| Formula | Space group | Case | measured | Functional | Remark | Result |
|---|---|---|---|---|---|---|
| Au6In2Ag intermetallic | C2/m | - | - | SevenNet-l3i5 (machine-learned potential) | - | ΔEf -0.1 eV per atom |
| magnesium sodium tin telluride MgNa2SnTe4 | I-4 | - | - | DSH | - | computed min. direct gap 2.685 eV |
| iron lead telluride Fe3PbTe2 | P6_3/mmc | - | - | rVV10 | without LO-TO splitting | highest optical phonon frequency at Γ 247 cm-1 |
| MnPt2Ni8 | C2/m | - | - | HSE06 | - | net spin moment 1.0 μ_B/atom |
| CaSbS3 | R-3 | - | - | N12 | doubtful: it includes the strain energy of another functional's geometry | ΔEf -0.7 eV per atom |
| TaWCo3Cu intermetallic | R3m | - | - | HSEsol | - | net spin moment 1.3 μ_B/atom |
| fct PtCo | - | biaxially strained by -1.5% in the (001) plane | unstrained PtCo (phase not stated): band gap 0 eV (metallic, no gap) | PBEsol | - | computed bandgap 0.0 eV |
| CGa4I6O | R3m | under an applied pressure of 1 GPa | - | PET-MAD-S 1.6+D3(BJ) (machine-learned potential) | - | volume per atom 33 Å³ per atom |